First-principles data

At the DFT-r2SCAN level, Sr$_{2}$Rh$_{2}$Sn [Fdd2] shows a shortest Rh–Sn distance of 2.60 Å and a shortest Sr–Rh distance of 3.18 Å.
According to r²SCAN+rVV10, NaTlCl$_{4}$ [I4$_{1}$/a] has a shortest Tl–Cl distance of 2.47 Å and a shortest Na–Cl distance of 2.84 Å.